r2SCAN predicts that a (001)-oriented monoclinic Sr5Ca2 surface in C2/c (10.6 Å thick) has a workfunction of 2.57 eV.
r2SCAN+rVV10 predicts that a (101)-oriented tetragonal Sc2FeAl4Ge2 surface in I4/mmm (7.8 Å thick) has a workfunction of 4.27 eV.